RuNi4 (I4/m), neutral Ni vacancy, 30-atom cell; r2SCAN; density of states within about 0.4 eV of the Fermi level: 1.507 states/eV per atom
Mg8LaAg4 (I4/mmm), neutral Mg vacancy (14-fold site), 52-atom cell; PBEsol; density of states within about 0.4 eV of the Fermi level: 0.525 states/eV per atom
PdNiSb (F-43m), Si substituting for Sb, 1 in 8; HISS; density of states within about 0.4 eV of the Fermi level: 0.427 states/eV per atom
MoNi9Ga2 (P4/mmm), neutral Ga vacancy, supercell of 48 atoms; r2SCAN; density of states within about 0.4 eV of the Fermi level: 0.809 states/eV per atom
CdSnAsSb (Cm); LDA; density of states within about 0.4 eV of the Fermi level: 0.099 states/eV per atom
Ti3Co2Pd2As4 (Pm), Ir on the Pd site (10-fold site), 1 out of 6; HSE06; density of states within about 0.4 eV of the Fermi level: 0.348 states/eV per atom
MgAuBiTe3 (P21/m), Na on the Mg site, 1 out of 4; r2SCAN; density of states within about 0.4 eV of the Fermi level: 0.089 states/eV per atom
Sr3MgN (R-3m), F substituting for N, 1 in 7; r2SCAN+D4; density of states within about 0.4 eV of the Fermi level: 0.693 states/eV per atom
MnGaGe (P4/nmm); r2SCAN+rVV10; density of states within about 0.4 eV of the Fermi level: 0.443 states/eV per atom; spin polarisation near the Fermi level: -23.58 %; largest spin moment on one atom: 3.415 μB; vs expt.: ordered moment = 1.66 μB (Cu2Sb type, for Mn, M(I) site)
Y3VPd12 (P4/mmm), neutral Y vacancy (site 1 of 2), supercell of 32 atoms; r2SCAN; density of states within about 0.4 eV of the Fermi level: 0.697 states/eV per atom
NbVB (I4/mmm); r2SCAN+SOC; density of states within about 0.4 eV of the Fermi level: 0.439 states/eV per atom
Sn5Ge7 (P3), As substituting for Ge (next to 1 Ge and 3 Sn), 1 in 21; OFR2; density of states within about 0.4 eV of the Fermi level: 0.193 states/eV per atom